DFT results

formula, space group, case, theory, result
zirconium molybdenum tungsten germanide (Zr8MoWGe6), I-42m, -, PET-OMat-S (machine-learned potential), G_VRH 60.13 GPa; Hill Young's modulus E_H 157.5 GPa; highest zone-center phonon frequency of the computed cell 266.1 cm⁻¹; enthalpy of mixing ΔH_mix from the I4/mcm end members Zr4MoGe3 and Zr4WGe3 -1.175 meV per atom; ν_H 0.310; polycrystalline longitudinal elastic wave velocity v_l 5.200 km/s
AuBiO2, -, "(001) film, about 12 Å thick (on the ordered crystal's own axes), with Y for the outermost Bi", HSE06, calculated bandgap 2.6 eV
Ti12Sn3Pb intermetallic, Imm2, -, PBEsol, mean atomic volume 17 Å³ per atom
RuPt intermetallic, P4/nmm, "(110) surface plane, 7.6 Å thick", r2SCAN, surface formation energy 2.7 J m⁻²